Simulation summary

Q: What does DFT (r2SCAN) give for BaCa2Ge3O9 (P-1, No. 2)?
A: The hole mass (at 8° from [110]) is 4.1 m_e, the hole mass (at 17° from [01−1]) is 31 m_e and the hole mass (at 30° from the normal to the bc plane) is 39 m_e.

Task: estimate the DFT (r2SCAN) result for YMnAu4 (P4/mmm).
Answer: mean Bader charge (Y) 1.79 e, mean Bader charge (Mn) 1.05 e and mean Bader charge (Au) -0.71 e

Task: estimate the DFT (r2SCAN) result for Sc6Sb3As2Se (C2/m, No. 12).
Answer: states at Fermi level with spin-orbit coupling 0.23 per eV per atom

Q: What does DFT (r2SCAN) give for Ac3UO6Cl3 (P6_3/m, No. 176)?
A: The electrons per atom (filled shells, U 5f) is 2.4, the band centre from the valence band top (filled shells, U 5f) is -2.06 eV, the electrons per atom (filled shells, O 2p) is 4.6, the band centre from the valence band top (filled shells, O 2p) is -2.22 eV, the electrons per atom (filled shells, Cl 3p) is 5.3 and the band centre from the valence band top (filled shells, Cl 3p) is -2.25 eV.